Computed values

F-modified Al(100) (25.1 F nm⁻² added to the bare surface), recoil ejection of F from the surface, outward normal impulse on an outermost fluorine atom bound to the surface via 2 aluminum neighbors, 1.27 nm² simulation cell at 0 K | r2SCAN molecular dynamics (remark: this method missed its lab check on differences between elements' cohesive energies; the fragment may still share charge with the slab where its flight was stopped) | energy threshold for recoil-induced ejection (E_thr) 9.48 eV | Eth(recoil)/E_removal(frozen atoms) 1.20